## gallium(III) arsenide, Zn incorporated on the Ga sublattice neighboring Si incorporated on the As sublattice, charge -1, spin 1/2, about C3v symmetry, nucleus: As with 1 Zn at 2.43 Å and 3 Ga at 2.43 to 2.44 Å, 4.02 Å from the atom with the most spin, mean of 3 alike
r2SCAN on HSE06 geometries results
remark: the isotropic part lacks core polarization; in a test radical the isotropic part was over 25% off the all-electron value
isotropic ⁷⁵As hyperfine coupling a: 29.4 MHz
axial ⁷⁵As hyperfine coupling b (A∥ = a + 2b): 13.3 MHz